Computed values

* wurtzite GaN (space group P63mc), Al on Ga's site next to a vacancy of Ga, net spin 2 μB at charge +1 and 3 μB at charge 0, in a metastable form at charge +1: DFT (r2SCAN) (remark: may be a broken-symmetry spin state; the spin is unsure; such energies were too low in their lab check) vertical luminescence energy for conduction-band electron capture, initial defect charge +1 2.04 eV, vertical photoionization energy for hole emission from charge state +1 0.32 eV
* sapphire (aluminium oxide), Hg on the Al site, net spin 1 μB at charge -2 and 0 μB at charge -3: DD-r2SCAN (remark: such values missed their lab check) vertical luminescence energy for conduction-band electron capture, initial defect charge -2 0.13 eV, vertical defect-to-conduction-band transition energy, initial charge -3 3.01 eV, vertical emission energy for recombination of a valence band hole with the defect in charge state -3 7.14 eV, vertical photoionization energy for hole emission from charge state -2 10.02 eV
* monoclinic gallia, C on the O site complexed with an O vacancy, on the O site with 3 Ga neighbours at a mean 1.91 Å and the O site with 4 Ga neighbours at a mean 2.01 Å, net spin 1 μB at charge +1 and 0 μB at charge 0, in a metastable form at charge +1: HISS (remark: one charge is never the lowest (negative U); such values missed their lab check) vertical luminescence energy for conduction-band electron capture, initial defect charge +1 0.82 eV, vertical defect-to-conduction-band transition energy, initial charge 0 3.72 eV
* ordered Hf0.5Zr0.5O2 (space group Pc), Mg on the Hf site complexed with an O vacancy, on the O site with 2 Hf + 2 Zr neighbours at a mean 2.19 Å, net spin 1 μB at charge -1 and 0 μB at charge -2, in a metastable form at charge -1: HISS (remark: such values missed their lab check) vertical luminescence energy for conduction-band electron capture, initial defect charge -1 0.52 eV, vertical defect-to-conduction-band transition energy, initial charge -2 2.49 eV
* diamond cubic elemental silicon (space group Fd-3m), Au substitutional complexed with interstitial vanadium, net spin 1 μB at charge +1 and 2 μB at charge 0: DFT (r2SCAN) (remark: may be a broken-symmetry spin state; such energies were too low in their lab check) vertical luminescence energy for conduction-band electron capture, initial defect charge +1 0.62 eV, vertical defect-to-conduction-band transition energy, initial charge 0 0.68 eV, vertical emission energy for recombination of a valence band hole with the defect in charge state 0 0.10 eV, vertical photoionization energy for hole emission from charge state +1 0.15 eV
* 4H-carborundum, As on the Si site complexed with a Si vacancy, on the hexagonal site of Si and the quasi-cubic site of Si, net spin 3 μB at charge 0 and 2 μB at charge -1, in a metastable form at charge -1: DD-r2SCAN (remark: the same atoms are lower as another defect; the spin is unsure; such values missed their lab check) vertical luminescence energy for conduction-band electron capture, initial defect charge 0 1.12 eV, vertical defect-to-conduction-band transition energy, initial charge -1 1.77 eV, vertical emission energy for recombination of a valence band hole with the defect in charge state -1 1.73 eV, vertical photoionization energy for hole emission from charge state 0 2.38 eV
* β-Si3N4 (space group P63/m), C on Si's site next to a vacancy of N, on the N site with 3 Si neighbours at a mean 1.74 Å, net spin 0 μB at charge -1 and 1 μB at charge -2, in a metastable form at charge -1: DFT (r2SCAN) (remark: such energies were too low in their lab check) vertical luminescence energy for conduction-band electron capture, initial defect charge -1 1.02 eV, vertical defect-to-conduction-band transition energy, initial charge -2 2.64 eV, vertical emission energy for recombination of a valence band hole with the defect in charge state -2 2.35 eV, vertical photoionization energy for hole emission from charge state -1 3.97 eV
* A-type lanthanum(III) oxide, C on the O site, net spin 0 μB at charge +6 and 1 μB at charge +5, in a metastable form at charge +5: DFT (r2SCAN) (remark: it has rearranged away from the named sites; one charge is never the lowest (negative U); an unsure charge correction; the host also self-traps holes; such energies were too low in their lab check) vertical emission energy for recombination of a valence band hole with the defect in charge state +5 1.32 eV, vertical photoionization energy for hole emission from charge state +6 3.38 eV
* indium gallium zinc oxide (space group P2/m), Al on the Ga site complexed with Li on the Zn site, with its cations ordered, net spin 1 μB at charge 0 and 0 μB at charge -1: DD-r2SCAN (remark: the pair isn't bound at some charges; such values missed their lab check) vertical luminescence energy for conduction-band electron capture, initial defect charge 0 1.58 eV, vertical photoionization energy for hole emission from charge state 0 2.50 eV
* cubic indium(III) phosphide (space group F-43m), Ta on the In site, net spin 1 μB at charge +1 and 2 μB at charge 0: DFT (r2SCAN) (remark: such energies were too low in their lab check) vertical luminescence energy for conduction-band electron capture, initial defect charge +1 0.20 eV, vertical defect-to-conduction-band transition energy, initial charge 0 0.42 eV, vertical emission energy for recombination of a valence band hole with the defect in charge state 0 0.61 eV, vertical photoionization energy for hole emission from charge state +1 0.83 eV
* alpha-quartz SiO2 (space group P3221), vacancy of Si next to interstitial H, net spin 1 μB at charge 0 and 0 μB at charge -1, in a metastable form at charge -1: HISS (remark: such values missed their lab check) vertical luminescence energy for conduction-band electron capture, initial defect charge 0 1.93 eV, vertical defect-to-conduction-band transition energy, initial charge -1 6.61 eV, vertical emission energy for recombination of a valence band hole with the defect in charge state -1 2.36 eV, vertical photoionization energy for hole emission from charge state 0 7.04 eV
* MgO (space group Fm-3m), vacancy of O, net spin 1 μB at charge +1 and 0 μB at charge 0: DFT (r2SCAN) (remark: such energies were too low in their lab check) vertical luminescence energy for conduction-band electron capture, initial defect charge +1 1.43 eV, vertical defect-to-conduction-band transition energy, initial charge 0 3.78 eV, vertical emission energy for recombination of a valence band hole with the defect in charge state 0 1.91 eV, vertical photoionization energy for hole emission from charge state +1 4.26 eV
* bixbyite yttrium(III) oxide, vanadium on the Y site, on the Y site with 6 O neighbours at a mean 2.28 Å, net spin 2 μB at charge 0 and 3 μB at charge -1: DD-r2SCAN (remark: the host also self-traps holes; such values missed their lab check) vertical emission energy for recombination of a valence band hole with the defect in charge state -1 3.27 eV, vertical photoionization energy for hole emission from charge state 0 5.98 eV
* zincblende gallium(III) arsenide, Te on the As site complexed with an As vacancy, net spin 0 μB at charge +2 and 1 μB at charge +1: HISS (remark: one charge is never the lowest (negative U); such values missed their lab check) vertical luminescence energy for conduction-band electron capture, initial defect charge +2 0.36 eV, vertical defect-to-conduction-band transition energy, initial charge +1 1.34 eV, vertical emission energy for recombination of a valence band hole with the defect in charge state +1 0.38 eV, vertical photoionization energy for hole emission from charge state +2 1.36 eV
* monoclinic hafnium dioxide (space group P21/c), Ca on the Hf site complexed with interstitial H, net spin 1 μB at charge 0 and 0 μB at charge -1: HISS (remark: one charge is never the lowest (negative U); such values missed their lab check) vertical luminescence energy for conduction-band electron capture, initial defect charge 0 3.79 eV
* bixbyite indium sesquioxide (space group Ia-3), Ir on the In site, on the In site with 6 O neighbours at a mean 2.18 Å, net spin 2 μB at charge +2 and 1 μB at charge +1: DFT (r2SCAN) (remark: the host also self-traps holes; such energies were too low in their lab check) vertical emission energy for recombination of a valence band hole with the defect in charge state +1 0.10 eV, vertical photoionization energy for hole emission from charge state +2 1.34 eV
* wurtzite aluminium nitride, Mg on the Al site complexed with an Al vacancy, net spin 2 μB at charge 0 and 3 μB at charge -1: HISS (remark: the spin is unsure; may be a broken-symmetry spin state; such values missed their lab check) vertical luminescence energy for conduction-band electron capture, initial defect charge 0 3.83 eV, vertical defect-to-conduction-band transition energy, initial charge -1 5.30 eV, vertical emission energy for recombination of a valence band hole with the defect in charge state -1 1.32 eV, vertical photoionization energy for hole emission from charge state 0 2.79 eV
* antiferrodistortive strontium titanium oxide, Pt on the Ti site, net spin 1 μB at charge +1 and 0 μB at charge 0: DD-r2SCAN (remark: depends on the cell's size; may include a distortion of the host itself; such values missed their lab check) vertical luminescence energy for conduction-band electron capture, initial defect charge +1 2.14 eV, vertical photoionization energy for hole emission from charge state +1 1.61 eV
* monoclinic zirconium oxide (space group P21/c), Ir on the Zr site, net spin 2 μB at charge +1 and 1 μB at charge 0: HISS (remark: the spin is unsure; such values missed their lab check) vertical luminescence energy for conduction-band electron capture, initial defect charge +1 3.10 eV, vertical defect-to-conduction-band transition energy, initial charge 0 4.98 eV
* rutile titania (space group P42/mnm), Os on the Ti site, net spin 2 μB at charge +2 and 3 μB at charge +1: DD-r2SCAN (remark: depends on the cell's size; the host also self-traps holes; such values missed their lab check) vertical emission energy for recombination of a valence band hole with the defect in charge state +1 0.52 eV, vertical photoionization energy for hole emission from charge state +2 2.13 eV
* carbon (space group Fd-3m), As-vacancy complex, net spin 2 μB at charge +1 and 1 μB at charge 0: HISS (remark: such values missed their lab check) vertical luminescence energy for conduction-band electron capture, initial defect charge +1 4.98 eV, vertical defect-to-conduction-band transition energy, initial charge 0 5.33 eV, vertical emission energy for recombination of a valence band hole with the defect in charge state 0 0.69 eV, vertical photoionization energy for hole emission from charge state +1 1.04 eV
* wurtzite zinc(II) oxide (space group P63mc), vanadium on the Zn site, net spin 0 μB at charge +3 and 1 μB at charge +2: hybrid DFT (HSE06) (remark: such energies were too low in their lab check) vertical luminescence energy for conduction-band electron capture, initial defect charge +3 0.70 eV, vertical photoionization energy for hole emission from charge state +3 1.84 eV
* zincblende cadmium(II) telluride, Au on the Cd site, net spin 1 μB at charge 0 and 0 μB at charge -1: DD-r2SCAN (remark: such values missed their lab check) vertical luminescence energy for conduction-band electron capture, initial defect charge 0 1.17 eV, vertical defect-to-conduction-band transition energy, initial charge -1 1.46 eV, vertical emission energy for recombination of a valence band hole with the defect in charge state -1 0.34 eV, vertical photoionization energy for hole emission from charge state 0 0.63 eV
* zincblende gallium(III) phosphide (space group F-43m), Ge on the P site, net spin 1 μB at charge 0 and 0 μB at charge -1: HISS (remark: such values missed their lab check) vertical luminescence energy for conduction-band electron capture, initial defect charge 0 1.83 eV, vertical photoionization energy for hole emission from charge state 0 0.71 eV
* disilicon dinitride oxide (space group Cmc21), Cu on the Si site, net spin 1 μB at charge -2 and 0 μB at charge -3: HISS (remark: such values missed their lab check) vertical luminescence energy for conduction-band electron capture, initial defect charge -2 0.44 eV, vertical defect-to-conduction-band transition energy, initial charge -3 2.09 eV, vertical emission energy for recombination of a valence band hole with the defect in charge state -3 5.34 eV, vertical photoionization energy for hole emission from charge state -2 6.99 eV